Calculated properties

When a 2-atom Ag cluster on TiN(111) terminated by a complete O layer at the positions of the next N layer (lowest flat-lying form) is calculated with r²SCAN+rVV10 (remark: an idealized termination), the minimum intra-cluster Ag-Ag bond length is 2.65 angstrom, the d_min to surface O is 2.33 angstrom, the net Bader charge of the cluster is 0.75 e, the net spin magnetization of the cluster by Hirshfeld partitioning is 0.8 Bohr magnetons and the metal–support adhesion energy of the whole cluster, with the free cluster held in its adsorbed shape (positive if bound) is 1.08 eV.
When a 4-atom Ag cluster on bare Si(100), with buckled dimers (p(2×2)) (lowest heaped or upright form) is calculated with r²SCAN+rVV10 (remark: may include a change of the surface itself), the minimum intra-cluster Ag-Ag bond length is 2.67 angstrom, the d_min to surface Si is 2.42 angstrom, the net Bader charge of the cluster is -0.05 e, the net spin magnetization of the cluster by Hirshfeld partitioning is 0.0 Bohr magnetons and the metal–support adhesion energy of the whole cluster, with the free cluster held in its adsorbed shape (positive if bound) is 6.51 eV.